Calculated properties

the (110) PdNiSi2 surface [Pmm2] (11.4 Å film) was studied in DFT (PBEsol), where its DOS within ~0.2 eV of EF equals 0.243 states/eV per atom.
Within DFT (PBEsol), a (110) surface slab of TiO2 (about 12 Å thick, with S for the outermost O) (remark: doubtful) is found to have a DOS within ~0.2 eV of EF of 0.176 states/eV per atom.
the (110) gamma TiAl surface (8.0 Å film) was studied in LDA (VWN), where its DOS within ~0.2 eV of EF equals 1.116 states/eV per atom.
A (001) surface slab of Si (about 10 Å thick) was studied in r2SCAN meta-GGA (remark: doubtful), where its DOS within ~0.2 eV of EF equals 0.350 states/eV per atom.
Within DFT (PBEsol), AgFeAs [P4/nmm] (remark: doubtful) is found to have a DOS within ~0.2 eV of EF of 0.444 states/eV per atom.
the (110) MgHgS2 surface [P4/mmm] (10.9 Å film) was studied in r2SCAN meta-GGA (remark: doubtful), where its DOS within ~0.2 eV of EF equals 0.142 states/eV per atom.
Within DFT (PBE), the (100) Hf2CSi surface [Pmn21] (4.8 Å film) is found to have a DOS within ~0.2 eV of EF of 0.757 states/eV per atom.
Within rev-vdW-DF2, the (110) surface of WGeSi [I4mm] (6.9 Å film) is found to have a DOS within ~0.2 eV of EF of 0.676 states/eV per atom.